DFT results

crystal & space group & case & method & remark & lowest optical phonon at the zone centre (negative if imaginary) [cm⁻¹] \\
\hline
stannite-type Ag$_2$GeS$_4$Zn & - & - & GGA-PBEsol & - & 41.89 \\
intermetallic AgCu$_2$Al & Pm, No. 6 & - & PET-OMAD-S (machine-learned potential) & - & 48.81 \\
ScAuP$_2$Se$_6$ & P$\bar{3}$1c, No. 163 & - & MACE-MPA-0+D3(BJ) (machine-learned potential) & - & -47.91 \\
intermetallic FeCo$_5$Al$_4$ & P4/mmm, No. 123 & - & PET-OMat-S (machine-learned potential) & - & 100.5 \\
intermetallic AuCuZn$_2$ & Pmmn, No. 59 & -2.4% biaxial strain in the (001) plane, other dimensions held & PET-OMat-S (machine-learned potential) & - & 57.26 \\
Cd$_3$Zn$_3$SeTe$_5$ & P3m1, No. 156 & - & PET-MAD-S 1.6 (machine-learned potential) & - & 21.11 \\
rhombohedral Bi1 F6 K1 & R$\bar{3}$ & - & HSE & - & 60.12 \\
HfRhPb & Pnma & - & GGA-PBEsol & - & 59.72 \\
Y2RuZnC & P4/mmm & - & PET-OMat-S (machine-learned potential) & - & 54.83 \\
C$_{50}$H$_{60}$N$_4$S$_2$ & P$\bar{1}$, No. 2 & - & PET-OMat-S+D3(BJ) (machine-learned potential) & - & 23.66 \\
Sr$_2$Ag$_2$MgO$_2$Se$_2$ & I4/mmm, No. 139 & - & HSE & - & 49.85 \\
barium yttrium manganese phosphide (BaYMn$_4$P$_4$) & P4/mmm, No. 123 & - & r²SCAN & doubtful & 77.53 \\
Y3Al5O12 & Ia-3d & on the lattice of Y3Fe5O12 & r²SCAN & - & 83.29 \\
C$_4$Cl$_3$CoO$_4$Ge & R3, No. 146 & at 1 GPa & rVV10 & - & 68.49 \\
yttrium tantalum sulfide (YTaS$_4$) & P2/m, No. 10 & - & HSE06+D3(BJ) & - & -115.5 \\
rubidium lithium indium hydride (Rb$_2$LiInH$_6$) & Fm$\bar{3}$m, No. 225 & - & HSE & - & 97.42 \\
RbPtO6I & P312 & - & r²SCAN & - & 70.19 \\
intermetallic Al$_3$PtCu$_4$ & P2/m, No. 10 & - & MACE-MPA-0 (machine-learned potential) & doubtful: it relaxed to a cell whose proportions differ from the given one's by over 8% & 76.58 \\
RhRu6Pt & P-6m2 & - & PET-OMat-S (machine-learned potential) & - & 98.07 \\
intermetallic Ti$_4$Co & Ibam, No. 72 & - & MACE-MPA-0 (machine-learned potential) & - & 35.94 \\
hexagonal La$_2$O$_2$S & - & +3% biaxial strain in the (0001) plane & MACE-MPA-0 (machine-learned potential) & - & 82.82 \\
CuSiAsS & R3m & - & MACE-MPA-0+D3(BJ) (machine-learned potential) & - & 77.62 \\
C$_{10}$H$_{10}$Cl$_4$N$_2$Pt & C2/m, No. 12 & at 6 GPa & rVV10 & - & 72.40 \\
CdZn6S7 & R3m & - & PET-OMat-S+D3(BJ) (machine-learned potential) & - & 31.06 \\